Computed values

compound; case; functional; result
the reactant complex of the gas-phase protolysis Nb((CH3)3CN)(N(CH3)2)3 + H2O2 → Nb((CH3)3CN)(N(CH3)2)2(OOH) + HN(CH3)2; singlet; ωB97X-D3(BJ); "Nb–N distance (bond broken in the reaction) 2.03 Å; Nb-N MBO (bond broken on reaction) 0.74; H–O distance (bond broken in the reaction) 0.98 Å; H-O MBO (bond broken on reaction) 0.93; separation of the niobium and oxygen atoms between which the reaction forms a bond 3.41 Å; Nb-O Mayer bond order (bond formed by the reaction) 0.16"
the transition state of the gas-phase protolysis Nb((CH3)3CN)(N(CH3)2)3 + (CH3)3CNH2 → Nb((CH3)3CNH)((CH3)3CN)(N(CH3)2)2 + HN(CH3)2; singlet path; ωB97X-D3(BJ); "Nb···N separation in the bond undergoing cleavage 2.26 Å; Mayer bond index of the breaking Nb···N bond 0.55; H···N separation in the bond undergoing cleavage 1.29 Å; Mayer bond index of the breaking H···N bond 0.46; bond-forming Nb···N distance 2.29 Å; Mayer bond order of the forming Nb-N bond 0.56"
protonolysis reaction Nb(CH3)3Cl2(g) + N2H4(g) → Nb(NH2NH)(CH3)3Cl(g) + HCl(g); -; ωB97X-D3(BJ); "r(Nb–N) for the bond formed in the first product 1.95 Å; Nb-N Mayer BO (bond formed, product 1) 1.31; Hirshfeld charge of Nb in the first product 0.76 e; H-Cl distance (new bond, second product) 1.28 Å; Mayer bond order between the newly bonded H and Cl atoms in the second product 0.99"